DFT results

Within DFT-r2SCAN, an O vacancy holding one H (charge 0; as H on metal; the missing O was bonded to 2 In and 1 Ga; nearest metals Ga at 1.6 Å, In at 1.7 Å, Ga at 3.3 Å, In at 3.4 Å and Zn at 3.5 Å) in amorphous phase of In-Ga-Zn-O with 2:1:2 cation stoichiometry (remark: not checked against measurements; a learned potential made the glass; it may ionize in a larger cell; this form is never the stable one in HSE06) is found to have a standard deviation of the whole ESR pattern from In, Ga and H hyperfine splittings of 633.4 mT, a standard deviation of the whole ESR pattern from In, Ga and H hyperfine splittings (without the nucleus that adds most) of 14.3 mT and a participation ratio of the spin (as a share of a cell of about 160 atoms) of 0.031.

Within DFT-r2SCAN, an O vacancy holding one H (charge 0; as H on metal; the missing O was bonded to 2 Ga and 1 Zn; nearest metals Ga at 1.8 Å, Zn at 2.0 Å, Ga at 2.2 Å, Ga at 2.6 Å and Ga at 2.8 Å) in a-Ga-Zn-O (cation ratio Ga:Zn = 5:1) (remark: not checked against measurements; a learned potential made the glass; it may ionize in a larger cell; this form is never the stable one in HSE06) is found to have a standard deviation of the whole ESR pattern from In, Ga and H hyperfine splittings of 73.6 mT, a standard deviation of the whole ESR pattern from In, Ga and H hyperfine splittings (without the nucleus that adds most) of 19.2 mT and a participation ratio of the spin (as a share of a cell of about 170 atoms) of 0.043.

Within HSE06 on r²SCAN geometries, an O vacancy holding one H (charge 0; with one electron trapped on metals) in InGaZnO4 (amorphous) (remark: not checked against measurements; a learned potential made the glass; such forms are almost never the stable ones; most sites may ionize in a larger cell; some sites aren't minima in HSE06; some sites ionize in HSE06; some sites have a separate and much higher structure than the next lower charge's) is found to have a standard deviation of the whole ESR pattern from In, Ga and H hyperfine splittings (mean over 34 sites) of 339.9 mT, a standard deviation of the whole ESR pattern from In, Ga and H hyperfine splittings (lowest of 34 sites) of 10.2 mT, a standard deviation of the whole ESR pattern from In, Ga and H hyperfine splittings (highest of 34 sites) of 818.8 mT and a scatter (1σ) of the standard deviation of the whole ESR pattern from In, Ga and H hyperfine splittings (over 34 sites) of 252.9 mT.

Within HSE06 on r²SCAN geometries, an O vacancy holding one H (charge 0; as H on metal; the missing O was bonded to 1 In and 2 Ga; nearest metals Ga at 1.8 Å, Ga at 2.0 Å, In at 2.5 Å, In at 2.6 Å and Ga at 3.5 Å) in amorphous phase of In-Ga-Zn-O with 2:3:1 cation stoichiometry (remark: not checked against measurements; a learned potential made the glass; it may ionize in a larger cell; this form is never the stable one in HSE06) is found to have a standard deviation of the whole ESR pattern from In, Ga and H hyperfine splittings of 604.1 mT, a standard deviation of the whole ESR pattern from In, Ga and H hyperfine splittings (without the nucleus that adds most) of 48.6 mT and a participation ratio of the spin (as a share of a cell of about 170 atoms) of 0.034.